Computed values

[RPBE] (1 1 -2)-oriented monoclinic TaNb5C4 surface [#12]: adsorption energy of atomic hydrogen at the GGA-RPBE level = -1.00 eV, OH adsorption energy (RPBE) = -1.798 eV, energy of adsorption of H minus that of OH using the Hammer–Hansen–Nørskov revised PBE (RPBE) functional = 0.80 eV